First-principles data

Task: estimate the B1WC result for Hg3Zn3Se4Te2 [Cm] (at 1 GPa).
Answer: calculated band gap 0.72 eV